Calculated properties

We ran r2SCAN on PrPdZn4 [P-6m2] (remark: 4f moments left out) and found that its magnetic moment is 0.00 μB per atom.
When IrTeI [No. 12] is calculated with vdW-DF3-opt2, the magnetic moment is 0.00 μB per atom.
We ran r2SCAN on Ca8Pd7 [Pm-3m] and found that its magnetic moment is 0.00 μB per atom.
When CaMg4B [P-3m1] is calculated with PBEsol, the magnetic moment is 0.00 μB per atom.
When WS2 [P31m] is calculated with r2SCAN+rVV10, the magnetic moment is 0.00 μB per atom.
We ran r2SCAN+rVV10 on LiClO2 [C2/m] and found that its magnetic moment is 0.00 μB per atom.
When Na$_{4}$Al$_{3}$Ge$_{3}$O$_{12}$Cl sodalite is calculated with r2SCAN, the magnetic moment is 0.00 μB per atom.
When Rb2PdPt2Te4 [Fmmm] is calculated with r2SCAN+rVV10, the magnetic moment is 0.00 μB per atom.
We ran r2SCAN on MgAu3 [P63/mmc] and found that its magnetic moment is 0.00 μB per atom.
When RaSrSb [No. 139] is calculated with r2SCAN+rVV10, the magnetic moment is 0.00 μB per atom.
When Ba$_{6}$Ge [No. 162] is calculated with r2SCAN, the magnetic moment is 0.25 μB per atom.
We ran r2SCAN+rVV10 on BaPtSb [No. 187] and found that its magnetic moment is 0.00 μB per atom.
We ran PBEsol on CrB-type SrGe and found that its magnetic moment is 0.00 μB per atom.
When CsCl-type YCu is calculated with r2SCAN, the magnetic moment is 0.00 μB per atom.
We ran r2SCAN on KAlH$_{4}$ [No. 63] and found that its magnetic moment is 0.00 μB per atom.
We ran r2SCAN on CaPtSi [No. 216] and found that its magnetic moment is 0.00 μB per atom.